Cu3AgO4 (001) surface (P2/m), slab: large; r²SCAN; adsorption energy of F by r2SCAN 0.87 eV
MgSi2O5 (Pbam); r²SCAN; bulk modulus 115 GPa
aluminium monotelluride (C2/m); r²SCAN+rVV10; volume 32 Å³ per atom
Zr5SnB8Bi (P3m1); r²SCAN+rVV10; magnetic moment 0.0 μB per atom
full-Heusler TlNa2Sb; HSE; calculated band gap 0.8 eV
Sn2HgEuP2 (P-3m1); r²SCAN+rVV10 (remark: the magnetic order is undecided); magnetic moment 1.2 μB per atom
FeLi2O3 (C2/m); r²SCAN+U; shear modulus 74 GPa; Young's modulus 179 GPa
Sn6Ni7Zr6 (111) surface (C222); r²SCAN; surface energy 1.9 J/m²